Simulation summary

Within DFT (PBEsol), randomly distributed O interstitials in Rh1 Si1 in Pnma (defect-to-lattice-site ratio 12.0:100) (remark: a cell changed shape, which a film might not allow) is found to have a N(E$_{F}$) of 0.33 states/(eV atom).
A substrate-free layer, 1.16 nm thick, parallel to the (110) plane of Si1 Ta2 in I4/mcm (11-atomic-layer slab, Ta-terminated on both sides, unrelaxed spacing of 0.75 Å to the subsurface Si layer) was studied in RPBE on rescaled r²SCAN geometries, where its N(E$_{F}$) equals 0.791 states/(eV atom).
Randomly placed Sn atoms on Mo sites in Mo in Im-3m (6.0 per 100 lattice sites) was studied in LDA on PBEsol geometries, where its N(E$_{F}$) equals 0.57 states/(eV atom).
Within DFT (PBEsol), ruthenium atoms randomly occupying tantalum lattice sites in N1 Ta2 in P$\bar{3}$m1 (Ta-site fraction 5%, overall site fraction 3.0/100) is found to have a N(E$_{F}$) of 0.41 states/(eV atom).